HBr on the fluorinated α-Al2O3 (1-102) face with 8.2 on-top F and 8.2 bridging F per square nanometre, coverage 0.82 per nm², intact by r²SCAN+rVV10 (remark: the surface is metastable, as it has a lower form) → shortest non-bonded adsorbate Br to surface F distance 3.04 Å, largest-magnitude change in Br-H bond length on adsorption (signed) 0.002 Å